Simulation summary

[r2SCAN on HSE06 geometries] 2H-AlN, oxygen-sulfur pair (O_N–S_N), charge +1, spin 1/2, about C1 symmetry, nucleus: Al with 4 N at 1.88 to 1.91 Å, 3.25 Å from the atom with the most spin (remark: this charge is never the stable one; the isotropic part lacks core polarization): isotropic ²⁷Al hyperfine coupling a = 30.9 MHz, axial ²⁷Al hyperfine coupling b (A∥ = a + 2b) = 1.54 MHz